DFT results

Q: What does r²SCAN-D4//rev-vdW-DF2 give for solid C4HF10Sb (SMILES FC(F)(F)[C](F)(F)[SbH][C](F)(F)C(F)(F)F) (molecular crystal, space group P21/c, 4 formula units per primitive cell, an ordered model of a disordered crystal) (remark: the same calculation in rev-vdW-DF2 missed its lab check on differences between like compounds)?
A: The static sublimation energy (no vibrations) is 60.4 kJ/mol, the sublimation enthalpy at 298 K is 55.6 kJ/mol and the D4 dispersion part of the static sublimation energy is 35.3 kJ/mol.

Q: What does r²SCAN-D4//rev-vdW-DF2 give for solid W(C5H8N2)(CO)5 (C5H8N2 has SMILES Cn1[c-][n+](C)cc1) (molecular crystal, space group Cc, 4 formula units per primitive cell, hypothetical packing copied from the Cr analogue) (remark: the same calculation in rev-vdW-DF2 missed its lab check on differences between like compounds)?
A: The static sublimation energy (no vibrations) is 111.0 kJ/mol, the sublimation enthalpy at 298 K is 105.7 kJ/mol and the D4 dispersion part of the static sublimation energy is 61.6 kJ/mol.